Computed values

Calculations on D019 yttrium trialuminide in P63/mmc with r²SCAN+rVV10 yield a DFT (r2SCAN+rVV10) work of adhesion to the magnesium (0001) surface of 1.96 J m-2, a Mg(0001) interface energy σ_int from r2SCAN+rVV10 of 0.30 J m-2 and a r2SCAN+rVV10 wetting ratio with Mg(0001) of 1.38. With r²SCAN+rVV10, we obtain for eta-Hf4Ni2O (partner: Mg(0001)) a DFT (r2SCAN+rVV10) work of adhesion to the magnesium (0001) surface of 2.69 J m-2 and a r2SCAN+rVV10 wetting ratio with Mg(0001) of 1.90. With r²SCAN+rVV10, we obtain for D023 HfAl3 in I4/mmm (partner: Mg(0001)) a DFT (r2SCAN+rVV10) work of adhesion to the magnesium (0001) surface of 1.74 J m-2. Calculations on SrThN2 in R-3m (partner: Mg(0001)) with r²SCAN+rVV10 yield a DFT (r2SCAN+rVV10) work of adhesion to the magnesium (0001) surface of 0.84 J m-2.